Computed values

wurtzite MgTe (P63mc), +1.5% biaxial strain in the (10-10) plane
functional: HSE06 hybrid DFT
calculated E_gap: 3.12 eV
experiment: unstrained MgTe (β, wurtzite, P63mc): band gap 3.49 eV (direct)

In2 S1 Se1 (Cm, no. 8)
functional: DFT-LDA
calculated E_gap: 0.34 eV

O7 Sc1 Si2 Y1 (C2, no. 5)
functional: HSE06 hybrid DFT
calculated E_gap: 6.61 eV

As1 N1 Sn1 Zn1 (R3m, no. 160)
functional: DFT (PBEsol)
calculated E_gap: 0.00 eV